Q: What does DFT-r2SCAN give for Zn dopant on the Si lattice site at the Shockley partial with 90° between its line and Burgers vector in Si in Fd-3m, No. 227 (Burgers vector 1/6⟨112⟩, line along ⟨110⟩, glide plane (111), core structure: glide set, with the double-period reconstruction, one defect per 15.4 Å of line) (remark: this method missed its lab check)?
A: The binding energy to the dislocation (positive = attractive) for a mid-gap Fermi level, charge state 0 at the core and -1 in the bulk is 0.80 eV, the defect–dislocation binding energy for q = 0, positive for attraction is 1.02 eV, the defect–dislocation binding energy for q = -1, positive for attraction is 0.76 eV and the defect–dislocation binding energy for q = -2, positive for attraction is 0.60 eV.

Task: estimate the DFT-r2SCAN result for substitutional Be on the Si site at the Si-core 30° Shockley partial in the basal plane of SiC in P63mc, No. 186 (4H polytype, Burgers vector 1/3⟨1-100⟩, line along ⟨11-20⟩, glide plane (0001), core structure: glide set, with its core atoms paired along the line, one defect per 12.3 Å of line) (remark: this method missed its lab check in Si).
Answer: binding energy to the dislocation (positive = attractive) at a Fermi level 0.44 eV above the VBM 3.28 eV and binding energy to the dislocation (positive = attractive) at a Fermi level 2.44 eV above the VBM 0.32 eV